Computed values

Cd4HgS2Se3 (space group Cm) by CAM-B3LYP (remark: doubtful: it includes the strain energy of another functional's geometry) -> excess enthalpy over a mechanical mixture of Cm Cd5S2Se3 and Cm Hg5S2Se3 24.31 meV atom⁻¹